PET-OMAD-S (machine-learned potential) gives NbWMo6 (space group Pmmm) (1 + 1 superlattice) a formation energy of 0.0 eV/atom.
r2SCAN+D3(BJ)-ATM gives a freestanding sheet of Y2Te2Se an electron affinity of 4.8 eV.
LDA gives ordered PdGe0.5Si0.5 (space group Pmn21, orthorhombic) a density of states within about 0.4 eV of the Fermi level of 0.266 states/eV per atom.
MACE-MPA-0 (machine-learned potential) predicts that anti-Ruddlesden–Popper Ca4As2O (space group I4/mmm, tetragonal) has a formation energy of -1.8 eV/atom.
PET-OMAD-S (machine-learned potential) gives Ca2Bi (space group I4/mmm, tetragonal) a formation energy of -0.8 eV/atom.
LDA predicts that a freestanding sheet of cobaltous iodide (CoI2) (remark: doubtful: it includes the strain energy of another functional's geometry) has a formation energy of -0.3 eV/atom.
PBE predicts that a freestanding sheet of tungsten(IV) sulfide (WS2) (two layers, parallel, S over S) has an electron affinity of 3.6 eV.
LDA gives cinnabar-type cadmium(II) telluride a computed band gap of 0.0 eV. In the lab, CdTe (F-43m) shows a band gap of 1.4 eV (p-type electrode).
PBE+SOC predicts that ordered Ta0.5Nb0.5C (space group P-3m1, trigonal) has a density of states within about 0.4 eV of the Fermi level of 0.413 states/eV per atom.
LDA gives NbMo3 (space group R-3m, rhombohedral) a formation energy of -0.1 eV/atom.
MACE-MPA-0+D3(BJ) (machine-learned potential) predicts that BaSrCuO2Br (space group R3m) (1 + 1 superlattice) has a volume of 24 Å³/atom.
LDA predicts that a freestanding sheet of cadmium dichloride (CdCl2) (two layers, parallel, Cl over a deeper Cl) has an ionization potential of 8.1 eV.